Simulation summary

crystal & symmetry & functional & average surface energy of the equilibrium crystal shape from slabs relaxed with a machine-learned potential rather than DFT [J/m^2] & area fraction of the dominant facet family in the Wulff shape (MLIP-relaxed slabs, no DFT relaxation) [%] & equilibrium morphology flatness from MLFF-optimised slabs without DFT re-optimisation & equilibrium morphology elongation (slabs optimised with an ML potential, not with DFT) & Wulff particle sphericity Ψ (surface slabs relaxed by a machine-learning force field, not DFT) \\
\hline
BaSb2O6 & P-31m & a learned potential, on slabs that it relaxed and DFT didn't & 1.01 & 72 & 1.25 & 1 & 0.92 \\